Calculated properties

MFM capacitor at V = 0 (film: Pca21 Hf0.5Zr0.5O2 (001), both electrodes: Mo (110)), 8 cation planes thick, ordered alloy, bcc Mo strained to fit the film, abrupt single-domain model, polarization counted from cubic fluorite, with 1/2 O removed and 1/2 N added for each outermost cation at its top interface, at the bottom electrode / RPBE on r²SCAN+rVV10 geometries (remark: the same calculation in r2SCAN+rVV10 missed its lab check; includes any change in the interface's bonding) / change in the electron barrier on polarization switching (pointing away from the electrode minus toward it): 0.18 eV